Computed values

We ran GGA-PBEsol on a Pd-for-Zn substitution (site 3 of 3) in 6H-ZnS (P63mc) (1-in-18 replacement) (remark: doubtful: the moment doesn't fit the electron count, so bands are partly filled on this k-mesh) and found that its total magnetization of the cell is 1.75 μ_B and its highest spin magnetic moment among all atomic sites is 0.666 μ_B.